We ran r2SCAN on La5ScAg6 [Immm] and found that its reflectance at a wavelength of 450 nm is 45 %, its reflectance at a wavelength of 550 nm is 49 %, its reflectance at a wavelength of 633 nm is 53 % and its reflectance at a wavelength of 650 nm is 54 %.